Calculated properties

trigonal BeSc2GaZrN5 [P3m1] by r2SCAN → bulk elastic modulus 206 GPa
tetragonal protactinium cobalt carbide Pa2CoC2 [I4/mmm] by r2SCAN → bulk elastic modulus 155 GPa
Ti2Co2NiCuZnIn [P4/nmm] by r2SCAN → bulk elastic modulus 151 GPa
tetragonal palladium vanadium oxide PdV4O9 [P4/n] by r²SCAN+U → bulk elastic modulus 68 GPa
tetragonal Mn-Be compound Mn2Be [I4/mcm] by r2SCAN → bulk elastic modulus 93 GPa
tetragonal Ti-Mn compound TiMn2 [I4/mmm], ISPIN = 1 by r2SCAN → bulk elastic modulus 226 GPa
monoclinic V5SiO12 [P2/m] by r²SCAN+U → bulk elastic modulus 270 GPa
trigonal calcium zinc sulfide CaZnS2 [P3m1] by r2SCAN → bulk elastic modulus 59 GPa
cubic Fe-Pd compound Fe15Pd [Pm-3m] by r2SCAN → bulk elastic modulus 180 GPa
Cu2ZnMn(AsO4)2 [C2/m] by r²SCAN+U → bulk elastic modulus 130 GPa
tetragonal Sc-Mn-Au compound ScMnAu4 [P4/mmm] by r2SCAN → bulk elastic modulus 129 GPa
rhombohedral Rb3TlCu2Ti3Se8 [R-3m] by r2SCAN → bulk elastic modulus 50 GPa